Computed values

[RPBE] Ag diffusion along the coincidence interface of Ir(111) with O-terminated α-quartz SiO2(0001), matched at 13:4 surface cells, rotated by 13.9°, SiO2 strained by -0.4% and -0.4% (remark: the same calculation in r2SCAN missed its lab check; an idealized interface): Ag_Ir–V_Ir pair migration barrier along [-101] = 2.75 eV, Ag_Ir–V_Ir pair migration barrier along [1-21] = 2.75 eV, Em of the Ag interstitial/interstitialcy along [-101] = 1.21 eV, Em of the Ag interstitial/interstitialcy along [1-21] = 1.21 eV